Computed values

We ran HSE06//r²SCAN+rVV10 on GaN(0001), with NH2 on three in four of the top Ga atoms and NH3 on the rest, after adsorbing 3.8 HCl per nm² (1.05 nm² cell) (remark: a rebuilt layer, which a real surface needn't reach; the polar slab has an unscreened field) and found that its surface-modification-induced change in vacuum level relative to the electrostatic potential at the slab center is 1.39 eV. When siloxane-bridged α-quartz SiO₂(0001) with 2.8 HCl/nm² adsorbed on the bare surface (1.44 nm² surface cell) is calculated with RPBE//r²SCAN+rVV10 (remark: a rebuilt layer, which a real surface needn't reach), the surface-modification-induced change in vacuum level relative to the electrostatic potential at the slab center is -0.18 eV. We ran RPBE//r²SCAN+rVV10 on HF/Si(111)-(2×2) (adatoms plus rest atoms) at 3.9 HF nm⁻², from the clean surface (1.53 nm² surface cell) (remark: a rebuilt layer, which a real surface needn't reach; r2SCAN+rVV10 missed its lab check on level shifts) and found that its surface-modification-induced change in vacuum level relative to the electrostatic potential at the slab center is 0.52 eV. When initially bare Si0.5Ge0.5(100), with buckled dimers (p(2×2)), after adsorbing 4.9 H per nm² (1.23 nm² cell) is calculated with RPBE//r²SCAN+rVV10 (remark: one random arrangement of the alloy; r2SCAN+rVV10 missed its lab check on level shifts), the surface-modification-induced change in vacuum level relative to the electrostatic potential at the slab center is -0.13 eV. We ran RPBE//r²SCAN+rVV10 on SrO-terminated tetragonal SrTiO₃(001), initially bare, with 2.5 O per nm² each replaced by 2 F (1.21 nm² surface cell) and found that its surface-modification-induced change in vacuum level relative to the electrostatic potential at the slab center is 1.84 eV. We ran rev-vdW-DF2//r²SCAN+rVV10 on 4H-SiC(000-1), with one H on each top C atom, after replacing 1.0 H per nm² by Br (0.98 nm² cell) (remark: on the hexagonally stacked one of this polytype's two terraces; r2SCAN+rVV10 missed its lab check on level shifts) and found that its surface-modification-induced change in vacuum level relative to the electrostatic potential at the slab center is 0.43 eV. When β-Si3N4(0001) with 6.0 OH and 6.0 NH per nm², after adsorbing 5.3 HF per nm² (1.50 nm² cell) is calculated with rev-vdW-DF2//r²SCAN+rVV10 (remark: a rebuilt layer, which a real surface needn't reach; the starting surface has a lower form), the surface-modification-induced change in vacuum level relative to the electrostatic potential at the slab center is -1.09 eV.